First-principles data

Si-N cleavage reaction in silicon nitride wet etching by aqueous H2PO4⁻ (model cluster Si(NH2)3-NH2), second alternative to the lowest reaction path found, via an associative mechanism, 3 extra explicit waters, c(etchant) = 1 mol/L / ωB97M-V/C-PCM//B3LYP-D4 (remark: this method missed its lab check; ωB97M-V's Si-N barriers are far below those from measured etch rates) / overall free-energy barrier ΔG‡ (25 °C, largest climb from the reactants or any earlier minimum) 48.0 kJ/mol
hydrolysis of the Si–O bond in the SiO2 cluster model Si(OH)3-OSiH3 by H2O in aqueous solution, no further explicit waters, etchant at 1 mol/L, associative path / ωB97M-V/SMD//B3LYP-D4 (remark: this method missed its lab check) / overall free-energy barrier ΔG‡ (25 °C, largest climb from the reactants or any earlier minimum) 143.0 kJ/mol / decadic logarithm of the Eyring–Polanyi rate per bond in s⁻¹ at 25 °C in neat water -12.3
P–O bond cleavage in PO(OH)2-OSi(OH)3 (a cluster model of phosphosilicate glass) by HF in aqueous solution, 3 extra explicit H2O, [etchant] = 1 M, associative pathway / ωB97M-V/C-PCM//B3LYP-D4 (remark: this method missed its lab check) / overall free-energy barrier ΔG‡ (25 °C, largest climb from the reactants or any earlier minimum) 107.0 kJ/mol / decadic logarithm of the Eyring–Polanyi rate per bond in s⁻¹ at 25 °C with etchant at 1 mol dm⁻³ -6.0
aqueous GeCl3-OGeH3 + HF2⁻ reaction (Ge–O cleavage, GeO2 cluster model), 3 extra explicit H2O, [etchant] = 1 M, associative pathway / PBE0-D3(BJ)/SMD//B3LYP-D4 (remark: this method missed its lab check; rough, as its top isn't a saddle) / overall free-energy barrier ΔG‡ (25 °C, largest climb from the reactants or any earlier minimum) 43.5 kJ/mol / decadic logarithm of the Eyring–Polanyi rate per bond in s⁻¹ at 25 °C with etchant at 1 mol dm⁻³ 5.2
H3PO4 attack on a Si(NH2)3-NHSi(CH3)3 cluster representing SiCN with Si–N bond rupture in aqueous medium, 3 extra explicit H2O, [etchant] = 1 M, associative pathway / ωB97M-V/SMD//B3LYP-D4 (remark: this method missed its lab check; probably overstates the barrier, as another protonated group would leave first; ωB97M-V's Si-N barriers are far below those from measured etch rates) / overall free-energy barrier ΔG‡ (25 °C, largest climb from the reactants or any earlier minimum) 44.4 kJ/mol / decadic logarithm of the Eyring–Polanyi rate per bond in s⁻¹ at 25 °C with etchant at 1 mol dm⁻³ 5.0
cleavage of the Si–Si bond in the Si cluster model SiH2F-SiH3 by aqueous F⁻, 3 additional explicit water molecules, 1 M etchant, associative pathway, not the lowest path found / PBE0-D3(BJ)/SMD//B3LYP-D4 (remark: this method missed its lab check; rough, as a constrained structure stands in for a saddle) / overall free-energy barrier ΔG‡ (25 °C, largest climb from the reactants or any earlier minimum) 72.0 kJ/mol
Si nitride Si-N bond cleavage by F⁻ (Si(OH)3-NHSiF3 cluster, water as solvent), 3 extra explicit H2O, [etchant] = 1 M, associative pathway / ωB97M-V/SMD//B3LYP-D4 (remark: this method missed its lab check; ωB97M-V's Si-N barriers are far below those from measured etch rates) / overall free-energy barrier ΔG‡ (25 °C, largest climb from the reactants or any earlier minimum) 67.9 kJ/mol / decadic logarithm of the Eyring–Polanyi rate per bond in s⁻¹ at 25 °C with etchant at 1 mol dm⁻³ 0.9 / log10 of the dilute-limit bimolecular TST rate constant per bond in M⁻¹ s⁻¹ at 25 °C 0.9
Si-Si bond cleavage in Si(SiH3)F2-SiH3 (a cluster model of silicon) by HF in aqueous solution, 2 extra explicit H2O, [etchant] = 1 M, associative pathway / LC-ωPBE-D3(BJ)/SMD//B3LYP-D4 (remark: this method missed its lab check) / overall free-energy barrier ΔG‡ (25 °C, largest climb from the reactants or any earlier minimum) 105.3 kJ/mol / decadic logarithm of the Eyring–Polanyi rate per bond in s⁻¹ at 25 °C with etchant at 1 mol dm⁻³ -5.6
aqueous cleavage of the Si-O bond of SiF3-OSi(CH3)3 (a cluster model of a silylated oxide or low-k film) by water (helped by H3PO4), 3 extra explicit H2O, [etchant] = 1 M, associative pathway / LC-ωPBE-D3(BJ)/SMD//B3LYP-D4 (remark: this method missed its lab check) / overall free-energy barrier ΔG‡ (25 °C, largest climb from the reactants or any earlier minimum) 58.7 kJ/mol / decadic logarithm of the Eyring–Polanyi rate per bond in s⁻¹ at 25 °C with etchant at 1 mol dm⁻³ 2.5
the aqueous cleavage of the Si-N bond of Si(NHSiH3)2F-NHSiH3 (a cluster model of silicon nitride) by H2SO4, 3 further explicit waters, etchant at 1 mol/L, its parts already together, a second alternative to the lowest path found, associative path / r²SCAN-D4/SMD//B3LYP-D4 (remark: this method missed its lab check; rough, as a constrained structure stands in for a saddle; ωB97M-V's Si-N barriers are far below those from measured etch rates) / overall free-energy barrier ΔG‡ (25 °C, largest climb from the reactants or any earlier minimum) 38.1 kJ/mol
etch reaction in which HCl in water breaks the Zn-O bond of Zn(OH)(H2O)2-OIn(OH)2(H2O) (a cluster mimicking IGZO, ITO or another oxide of In, Ga, Zn or Sn), with 3 extra waters treated explicitly, 1 mol L⁻¹ preassembled etchant, metal first coordinates the incoming group / ωB97M-V/SMD//B3LYP-D4 (remark: this method missed its lab check; the metal has fewer neighbors than in many solids, so may react far more easily than its film; the metal may hold too few waters; ωB97M-V's barriers on metals are below measured ones; forms with a further bridge, which can be much lower, were left out) / overall free-energy barrier ΔG‡ (25 °C, largest climb from the reactants or any earlier minimum) 27.8 kJ/mol / log10 of the pseudo-first-order Eyring rate constant per bond in s⁻¹ at 25 °C and 1 mol/L preassociated etchant 7.9
W–O bond-breaking reaction of the WO3 model cluster WO2(OH)-OWO2OH with AcOH in water, extra explicit waters: 3, etchant: 1 M, path: new group binds to the metal first / r²SCAN-D4/SMD//B3LYP-D4 (remark: this method missed its lab check; rough, as its top isn't a saddle; the metal has fewer neighbors than in many solids, so may react far more easily than its film; the metal may hold too few waters; ωB97M-V's barriers on metals are below measured ones; forms with a further bridge, which can be much lower, were left out) / overall free-energy barrier ΔG‡ (25 °C, largest climb from the reactants or any earlier minimum) 48.5 kJ/mol / decadic logarithm of the Eyring–Polanyi rate per bond in s⁻¹ at 25 °C with etchant at 1 mol dm⁻³ 4.3
aqueous cleavage of the Si-O bond of Si(OH)2(O⁻)-OSiH3 (a cluster model of SiO2 in an alkali) by F⁻, 3 extra explicit H2O, [etchant] = 1 M, associative pathway / ωB97M-V/C-PCM//B3LYP-D4 (remark: this method missed its lab check; continuum solvation is poor at so high a charge) / overall free-energy barrier ΔG‡ (25 °C, largest climb from the reactants or any earlier minimum) 49.5 kJ/mol / decadic logarithm of the Eyring–Polanyi rate per bond in s⁻¹ at 25 °C with etchant at 1 mol dm⁻³ 4.1
the aqueous cleavage of the Si-O bond of Si(OH)3-OB(OH)2 (a cluster model of borosilicate glass) by acid hydrolysis with H3O⁺, 3 further explicit waters, etchant at 1 mol/L, associative path / LC-ωPBE-D3(BJ)/SMD//B3LYP-D4 (remark: this method missed its lab check; probably too high, as the hydronium must stay beside the bond) / overall free-energy barrier ΔG‡ (25 °C, largest climb from the reactants or any earlier minimum) 85.7 kJ/mol / decadic logarithm of the Eyring–Polanyi rate per bond in s⁻¹ at 25 °C with etchant at 1 mol dm⁻³ -2.2
aqueous cleavage of the Sn-O bond of Sn(CH3)(OH)2-OSn(OH)2CH3 (a cluster model of a tin-oxo resist) by water, pure-water hydrolysis, 3 explicit water molecules added / LC-ωPBE-D3(BJ)/SMD//B3LYP-D4 (remark: this method missed its lab check; the metal has fewer neighbors than in many solids, so may react far more easily than its film; the metal may hold too few waters; ωB97M-V's barriers on metals are below measured ones; forms with a further bridge, which can be much lower, were left out) / overall free-energy barrier ΔG‡ (25 °C, largest climb from the reactants or any earlier minimum) 20.5 kJ/mol / decadic logarithm of the Eyring–Polanyi rate per bond in s⁻¹ at 25 °C in neat water 9.2
the aqueous cleavage of the Si-O bond of Si(OSiH3)3-OSiH3 (a cluster model of SiO2) by water (helped by H3PO4), 3 further explicit waters, etchant at 1 mol/L, an alternative to the lowest path found, associative path / ωB97M-V/C-PCM//B3LYP-D4 (remark: this method missed its lab check) / overall free-energy barrier ΔG‡ (25 °C, largest climb from the reactants or any earlier minimum) 105.1 kJ/mol
hydrolytic cleavage of the silicon–nitrogen bond of the SiCN model compound Si(OH)3-NHCH3 by H3O⁺ in aqueous acid, 3 additional explicit water molecules, 1 M etchant, associative pathway, not the lowest path found / ωB97M-V/C-PCM//B3LYP-D4 (remark: this method missed its lab check; ωB97M-V's Si-N barriers are far below those from measured etch rates) / overall free-energy barrier ΔG‡ (25 °C, largest climb from the reactants or any earlier minimum) 44.9 kJ/mol
the aqueous cleavage of the Ge-Si bond of GeH2(SiH3)-SiH3 (a cluster model of SiGe) by HF, 3 further explicit waters, etchant at 1 mol/L, direct path with no adduct / PBE0-D3(BJ)/SMD//B3LYP-D4 (remark: this method missed its lab check; ωB97M-V's barriers for Ge and SiGe are far above those from measured etch rates) / overall free-energy barrier ΔG‡ (25 °C, largest climb from the reactants or any earlier minimum) 172.6 kJ/mol / decadic logarithm of the Eyring–Polanyi rate per bond in s⁻¹ at 25 °C with etchant at 1 mol dm⁻³ -17.4
wet-etch reaction in which aqueous F⁻ breaks the Si-H bond of a Si(GeH3)(OH)2-H cluster modeling SiGe, 3 extra explicit H2O, [etchant] = 1 M, associative pathway / PBE0-D3(BJ)/SMD//B3LYP-D4 (remark: this method missed its lab check) / overall free-energy barrier ΔG‡ (25 °C, largest climb from the reactants or any earlier minimum) 66.9 kJ/mol / decadic logarithm of the Eyring–Polanyi rate per bond in s⁻¹ at 25 °C with etchant at 1 mol dm⁻³ 1.1
aqueous Si(OH)3-OSiH3 + HF2⁻ reaction (Si–O cleavage, SiO2 cluster model), 2 extra explicit H2O, [etchant] = 1 M, associative pathway / DLPNO-CCSD(T)/CBS//B3LYP-D4 plus ωB97M-V/SMD solvation (remark: this method missed its lab check) / overall free-energy barrier ΔG‡ (25 °C, largest climb from the reactants or any earlier minimum) 44.4 kJ/mol / decadic logarithm of the Eyring–Polanyi rate per bond in s⁻¹ at 25 °C with etchant at 1 mol dm⁻³ 5.0
oxidative attack of H2O2 on the Ga–N bond of the GaCl2(H2O)–NH2 cluster model of GaN in water, stepwise oxidation mechanism, 3 additional explicit waters, etchant concentration 1 mol/L / ωB97M-V/C-PCM//B3LYP-D4 (remark: this method missed its lab check; probably too high, as this functional overestimates saddles with a long O-O bond; the metal has fewer neighbors than in many solids, so may react far more easily than its film; the metal may hold too few waters; ωB97M-V's barriers on metals are below measured ones) / overall free-energy barrier ΔG‡ (25 °C, largest climb from the reactants or any earlier minimum) 161.5 kJ/mol / decadic logarithm of the Eyring–Polanyi rate per bond in s⁻¹ at 25 °C with etchant at 1 mol dm⁻³ -15.5
Si–O bond-breaking reaction of HF with the tin silicate cluster Si(OH)3-OSn(OH)3 in water, 3 additional explicit water molecules, 1 M etchant, associative pathway, not the lowest path found / ωB97M-V/SMD//B3LYP-D4 (remark: this method missed its lab check; the metal has fewer neighbors than in many solids, so may react far more easily than its film; the metal may hold too few waters; forms with a further bridge, which can be much lower, were left out) / overall free-energy barrier ΔG‡ (25 °C, largest climb from the reactants or any earlier minimum) 64.0 kJ/mol
aqueous-phase H3O⁺-promoted hydrolysis of the Si–N linkage in a Si(OSiH3)2(NH2)-NHSiH3 cluster representing silicon oxynitride, 3 extra explicit H2O, [etchant] = 1 M, associative pathway / ωB97M-V/C-PCM//B3LYP-D4 (remark: this method missed its lab check; ωB97M-V's Si-N barriers are far below those from measured etch rates) / overall free-energy barrier ΔG‡ (25 °C, largest climb from the reactants or any earlier minimum) 23.6 kJ/mol / decadic logarithm of the Eyring–Polanyi rate per bond in s⁻¹ at 25 °C with etchant at 1 mol dm⁻³ 8.7
reaction of aqueous HF with Si(SiH3)(OH)2-H (a cluster model of silicon) that breaks the Si-H bond, 3 additional explicit water molecules, 1 M etchant, associative pathway, not the lowest path found / ωB97M-V/C-PCM//B3LYP-D4 (remark: this method missed its lab check) / overall free-energy barrier ΔG‡ (25 °C, largest climb from the reactants or any earlier minimum) 74.2 kJ/mol
aqueous cleavage of the Zn-O bond of Zn(OH)(H2O)2-OZn(OH)(H2O)2 (a cluster model of an oxide of In, Ga, Zn or Sn, such as IGZO or ITO) by HF2⁻ with NH4⁺, with 3 extra waters treated explicitly, 1 mol L⁻¹ preassembled etchant, metal first coordinates the incoming group / ωB97M-V/C-PCM//B3LYP-D4 (remark: this method missed its lab check; the metal has fewer neighbors than in many solids, so may react far more easily than its film; the metal may hold too few waters; ωB97M-V's barriers on metals are below measured ones; forms with a further bridge, which can be much lower, were left out) / activation free energy at 25 °C (largest rise from the reactants or any earlier minimum, on or off the pathway) 45.7 kJ/mol / log10 of the pseudo-first-order Eyring rate constant per bond in s⁻¹ at 25 °C and 1 mol/L preassociated etchant 4.8
aqueous cleavage of the Si-H bond of Si(SiH3)(PH2)(OH)-H (a cluster model of silicon with phosphorus) by HF, 3 extra explicit H2O, [etchant] = 1 M, associative pathway / PBE0-D3(BJ)/SMD//B3LYP-D4 (remark: this method missed its lab check) / overall free-energy barrier ΔG‡ (25 °C, largest climb from the reactants or any earlier minimum) 57.5 kJ/mol / decadic logarithm of the Eyring–Polanyi rate per bond in s⁻¹ at 25 °C with etchant at 1 mol dm⁻³ 2.7
HCl attack on a Si(OSiH3)2(OH)-OSiH3 cluster representing SiO2 with Si–O bond rupture in aqueous medium, 3 additional explicit water molecules, 1 M preassociated etchant, direct pathway without adduct formation / r²SCAN-D4/SMD//B3LYP-D4 (remark: this method missed its lab check) / overall free-energy barrier ΔG‡ (25 °C, largest climb from the reactants or any earlier minimum) 96.5 kJ/mol / log10 of the pseudo-first-order Eyring rate constant per bond in s⁻¹ at 25 °C and 1 mol/L preassociated etchant -4.1
oxidative attack of H2O2 on the Ge–S bond of the GeH2(OH)–SGeH3 cluster model of GeS2 in water, stepwise oxidation mechanism, 3 additional explicit waters, etchant concentration 1 mol/L / PBE0-D3(BJ)/SMD//B3LYP-D4 (remark: this method missed its lab check; leaves out a competing branch in which the oxidant splits; B3LYP-D4 and ωB97M-V disagree, so the saddle may be misplaced) / overall free-energy barrier ΔG‡ (25 °C, largest climb from the reactants or any earlier minimum) 135.2 kJ/mol / decadic logarithm of the Eyring–Polanyi rate per bond in s⁻¹ at 25 °C with etchant at 1 mol dm⁻³ -10.9
the aqueous cleavage of the Si-N bond of Si(SiH3)2(NH2)-NHSiH3 (a cluster model of silicon-rich nitride) by acid hydrolysis with H3O⁺, 3 further explicit waters, etchant at 1 mol/L, associative path / ωB97M-V/C-PCM//B3LYP-D4 (remark: this method missed its lab check; ωB97M-V's Si-N barriers are far below those from measured etch rates) / overall free-energy barrier ΔG‡ (25 °C, largest climb from the reactants or any earlier minimum) 38.7 kJ/mol / decadic logarithm of the Eyring–Polanyi rate per bond in s⁻¹ at 25 °C with etchant at 1 mol dm⁻³ 6.0
Si–N bond cleavage in the silicon oxynitride cluster model Si(OSiH3)2(NH2)-NHSiH3 by OH⁻ in aqueous solution, 3 extra explicit H2O, [etchant] = 1 M, associative pathway / ωB97M-V/C-PCM//B3LYP-D4 (remark: this method missed its lab check; probably overstates the barrier, as another protonated group would leave first; ωB97M-V's Si-N barriers are far below those from measured etch rates) / activation free energy at 25 °C (largest rise from the reactants or any earlier minimum, on or off the pathway) 47.6 kJ/mol / decadic logarithm of the Eyring–Polanyi rate per bond in s⁻¹ at 25 °C with etchant at 1 mol dm⁻³ 4.5
aqueous cleavage of the Si-O bond of Si(CH3)-O at a corner of the cage Si4O6, whose other corners bear H (a cluster model of a low-k organosilicate) by OH⁻, 3 extra explicit H2O, [etchant] = 1 M, associative pathway / ωB97M-V/C-PCM//B3LYP-D4 (remark: this method missed its lab check) / overall free-energy barrier ΔG‡ (25 °C, largest climb from the reactants or any earlier minimum) 53.2 kJ/mol / decadic logarithm of the Eyring–Polanyi rate per bond in s⁻¹ at 25 °C with etchant at 1 mol dm⁻³ 3.5
aqueous oxidation of the Si-H bond of Si(OSiH3)3-H (a cluster model of silicon's native oxide) by HO2⁻, stepwise oxidation mechanism, 3 additional explicit waters, etchant concentration 1 mol/L / r²SCAN-D4/SMD//B3LYP-D4 (remark: this method missed its lab check) / overall free-energy barrier ΔG‡ (25 °C, largest climb from the reactants or any earlier minimum) 30.2 kJ/mol / decadic logarithm of the Eyring–Polanyi rate per bond in s⁻¹ at 25 °C with etchant at 1 mol dm⁻³ 7.5